Simulation summary

r2SCAN meta-GGA run on tetragonal HfZrAl2 (P4/mmm, tetragonal) (remark: metallic, and in good metals electrons carry most of the heat) finished: Pugh ratio (K/G) = 1.72, longitudinal speed of sound = 5.32 km s⁻¹, transverse sound velocity = 3.04 km s⁻¹, mean sound velocity vm = 3.38 km s⁻¹, Debye temperature = 378 K, glass limit of κ_lat = 0.89 W/(m K)
r2SCAN meta-GGA run on FeSn4 (P4/mmm) (remark: metallic, and in good metals electrons carry most of the heat) finished: Pugh ratio (K/G) = 1.63, longitudinal speed of sound = 3.87 km s⁻¹, transverse sound velocity = 2.25 km s⁻¹, mean sound velocity vm = 2.49 km s⁻¹, Debye temperature = 257 K, glass limit of κ_lat = 0.56 W/(m K)
r²SCAN+rVV10 run on monoclinic InSn2GeTe4 (P2/m, monoclinic) (remark: metallic, and in good metals electrons carry most of the heat) finished: Pugh ratio (K/G) = 1.97, longitudinal speed of sound = 3.55 km s⁻¹, transverse sound velocity = 1.95 km s⁻¹, mean sound velocity vm = 2.18 km s⁻¹, Debye temperature = 209 K, glass limit of κ_lat = 0.43 W/(m K)
r²SCAN+rVV10 run on triclinic C16H15 (P-1, triclinic) finished: Pugh ratio (K/G) = 2.70, longitudinal speed of sound = 3.65 km s⁻¹, transverse sound velocity = 1.82 km s⁻¹, mean sound velocity vm = 2.04 km s⁻¹, Debye temperature = 296 K, glass limit of κ_lat = 0.96 W/(m K)
r²SCAN+rVV10 run on monoclinic MgHgSe2 (Cm, monoclinic) finished: Pugh ratio (K/G) = 2.51, longitudinal speed of sound = 3.42 km s⁻¹, transverse sound velocity = 1.74 km s⁻¹, mean sound velocity vm = 1.95 km s⁻¹, Debye temperature = 199 K, glass limit of κ_lat = 0.45 W/(m K)
r2SCAN meta-GGA run on triclinic Ba4Ti11O26 (P1, triclinic) finished: Pugh ratio (K/G) = 1.99, longitudinal speed of sound = 6.55 km s⁻¹, transverse sound velocity = 3.59 km s⁻¹, mean sound velocity vm = 4.00 km s⁻¹, Debye temperature = 506 K, glass limit of κ_lat = 1.4 W/(m K)
r²SCAN+rVV10 run on triclinic C8H9N3O2S2 (P-1, triclinic) finished: Pugh ratio (K/G) = 2.14, longitudinal speed of sound = 3.76 km s⁻¹, transverse sound velocity = 2.02 km s⁻¹, mean sound velocity vm = 2.25 km s⁻¹, Debye temperature = 312 K, glass limit of κ_lat = 0.94 W/(m K)
r2SCAN meta-GGA run on tetragonal NbIr3Al2 (P4/mmm, tetragonal) (remark: metallic, and in good metals electrons carry most of the heat) finished: Pugh ratio (K/G) = 1.80, longitudinal speed of sound = 5.70 km s⁻¹, transverse sound velocity = 3.22 km s⁻¹, mean sound velocity vm = 3.58 km s⁻¹, Debye temperature = 440 K, glass limit of κ_lat = 1.2 W/(m K)